DFT results

Compound  Symmetry  Functional  Remark  Result
Pt5Rh3  R-3m  r2SCAN  doubtful  density of states within about 0.2 eV of the Fermi level 1.793 states/eV per atom
TiCo3CuAl  Amm2  MACE-MPA-0 (machine-learned potential)  -  bulk modulus 164 GPa